Simulation summary

Within MACE-MPA-0 (machine-learned potential), BaSrZnWO₆ [#216] (remark: doubtful: the cell and its end members may not have kept one structure) is found to have an energy of mixing from Ba2ZnWO6 and Sr2ZnWO6 in the Fm-3m structure of 7.582 meV/atom.